First-principles data

- h-BN (P63/mmc), complex formed by antisite boron on the nitrogen sublattice and a beryllium atom occupying a boron lattice site, at the experimental lattice parameters, charge state +3: r²SCAN (remark: such values missed their lab check) N 1s binding-energy shift from the defect-free crystal in the initial-state approximation (average of 2 atoms 1.6 Å from the defect center) 3.83 eV, defect-induced change in the 1s binding energy of one nitrogen atom 2.6 Å from the center of the defect (initial-state model, relative to the perfect crystal) 4.61 eV, average initial-state N 1s core-level shift (CLS, binding-energy scale) from pristine bulk for 2 atoms in the shell 2.7 Å from the defect center, lower in value of the shell's 2 environments 2.85 eV, initial-state N 1s core-level binding energy shift relative to the pristine crystal for an atom 2.7 Å from the defect center (higher value of 2 inequivalent site types at that distance) 3.57 eV, N 1s binding-energy shift from the defect-free crystal in the initial-state approximation (average of 2 atoms 3.5 Å from the defect center) 2.27 eV